First-principles data

Crystal	Space group	Case	Theory	Remark	Surface energy [J/m2]
Er2O2Te	I4/mmm	(0 0 1) face	r2SCAN meta-GGA	may be polar	1.7
CeO8Th3	R-3m	(0001) face	r2SCAN meta-GGA	-	0.9
MgPd5Te	P4/mmm	(1 1 3) face	GGA-PBEsol	-	1.3
NiRhGe	Pnma	(101) surface, no spin	r²SCAN+rVV10	-	2.2
Ga2SbSc5	I4/mcm	(1 1 4) face	r²SCAN+rVV10	-	1.4
stannite-type Ag2S4SnZn	-	(1 0 3) face	r²SCAN+rVV10	-	0.6
CaPdPb	P-62m	(20-21) surface	r2SCAN meta-GGA	-	0.8
ScO2	C2/m	(201) surface	r2SCAN meta-GGA	-	1.1
CsLaTe2	R-3m	(10-17) face	r²SCAN+rVV10	-	0.4
GaSi3Ti2	Amm2	(1 1 0) face	r2SCAN meta-GGA	-	1.8
Bi5NaO18Ta4	Cm	(1 1 1) face	r2SCAN meta-GGA	-	0.9
MgRu6Zr5	P-3m1	(0001) face	r2SCAN meta-GGA	-	2.4
Cu2Sc3Zr	P4/mmm	(1 0 2) face	r2SCAN meta-GGA	-	1.6
RhZn6	Cmmm	(2 2 1) face	r²SCAN+rVV10	-	1.4
Co6Ga3GeMn6	R3m	(11-20) face	r2SCAN meta-GGA	-	1.9
AgGaO8Se2	C2/m	(0 0 1) face	r2SCAN meta-GGA	-	0.3
MnCo2Ga4	P4/mmm	(111) surface	r2SCAN meta-GGA	-	1.5
Ag3AsMo3O13	R-3m	(10-11) face	r2SCAN meta-GGA	-	0.1
O7Pt2Y2	Fd-3m	(1 1 0) face	r2SCAN meta-GGA	-	2.3
skutterudite Sn3Ir2Se3	R-3	(10-11) surface, another cut	r2SCAN meta-GGA	may be polar	0.9
Cd5RhTb6	Immm	(1 1 2) face	r2SCAN meta-GGA	-	1.1
Nb2B3	Cmcm	(010) surface	r2SCAN meta-GGA	-	3.1
PrRh3B	Pm-3m	(221) surface	r2SCAN meta-GGA	-	2.1
As2MoTi	P-3m1	(10-13) face	r2SCAN meta-GGA	-	1.3